Computed values

According to HSE06 ΔSCF on r2SCAN+rVV10 geometries, a surface Zn atom (bonded to 3 O, and to S of the adsorbate; 1.5 Å below the adsorbate-free surface's top heavy atom; one of 2 alike) beside reacted EtSH (split into C2H5S (on Zn) and H (on O)) on bare amorphous InGaZnO4 (coverage 0.86 per nm²) (remark: its lab check passed, but had no case like this; one small patch, and a learned potential made the glass; other products may be lower) has a Zn 2p3/2 core-level shift with respect to the substrate line of 0.11 eV.